formula	symmetry	system	method	remark	result
tetragonal K2BaPtO4	I-4m2, No. 119	-	GGA-PBEsol	-	density of states within about 0.2 eV of the Fermi level 1.387 states/eV per atom
tetragonal Rb2NaSbO4	I-4, No. 82	-	GGA-PBEsol	-	elastic constant C33 27.04 GPa; elastic constant C44 8.52 GPa; Poisson's ratio (Hill average) 0.375; longitudinal speed of sound in a polycrystal 3.245 km/s; transverse speed of sound in a polycrystal 1.450 km/s; elastic Debye temperature 180.4 K
orthorhombic BaIn4O7	Pmmn, No. 59	-	SG4	-	onset of strong absorption (10 per μm) 2.716 eV; reflectance at 589 nm 16.45 %; refractive index at 589 nm 2.316; extinction coefficient at 589 nm 0.304; refractive index at 193 nm 1.935; extinction coefficient at 193 nm 0.667
C7H8N4S	P21	-	HSE06+D3	-	computed smallest direct gap 3.865 eV
PbB2S4	I422	-	GGA-PBEsol	-	density 4.543 g/cm³; mean distance to the nearest neighbour 2.085 Å; lattice constant a 7.125 Å; lattice constant c 5.142 Å; mean distance from the S site to its 2 nearest neighbours 1.927 Å
Mn2FePtPd2	P4mm	+3% uniaxial strain along [110]	r²SCAN	not the ground state	computed band gap 0.0 eV
tetragonal TiPt5P	P4/mmm, No. 123	under biaxial strain of +3% in the (001) plane	r²SCAN	-	density of states within about 0.2 eV of the Fermi level 0.645 states/eV per atom; mean in-plane stress, positive in tension 8.338 GPa
trigonal Pb5CdSeTe5	P3m1, No. 156	-	GGA-PBEsol	-	mean electron mass 0.16 electron masses
monoclinic Au8AgSi2	C2/m, No. 12	-	PET-OMAD-S (machine-learned potential)	-	energy of formation 0.0 eV per atom
monoclinic RbLiH2Br2Cl2	C2, No. 5	-	HSEsol	-	computed band gap 5.6 eV
triclinic Y4Al3GaO12	P-1, No. 2	-	r²SCAN	-	volume 10 Å³ per atom
hexagonal Sc3Pd2Al4	P-6, No. 174	-	rev-vdW-DF2	-	energy of formation -0.8 eV per atom
tetragonal TmMn2Ge2	I4/mmm, No. 139	-	r²SCAN	-	computed band gap 0.0 eV
trigonal BaAt2	P-3m1, No. 164	-	rev-vdW-DF2	-	mean electron mass 0.24 electron masses
cubic ZrCu3S4	P-43m, No. 215	(001) biaxial strain, ε∥ = -1.5%, ε⊥ = 0	TM	-	computed band gap 0.0 eV
AuCl3	P21/c	-1% uniaxial strain along [100]	HSE06+D3	-	computed smallest direct gap 2.697 eV; energy relative to the unstrained cell 0.223 meV/atom; uniaxial stress, positive in tension -0.118 GPa